near-interface O vacancy with incorporated NH in model 2 of the a-SiO2/a-InGaZnO4 stack, 1.3 Å into the amorphous InGaZnO4 from interface 2 | TASK (remark: one site in one model; shallow levels aren't counted; the passivant doesn't stay bonded at the defect; the defect moves or rebonds away from this site; includes a wider rearrangement of the stack; a more oxidized form may be more stable) | q(EF = E_VBM), a-InGaZnO4 6 e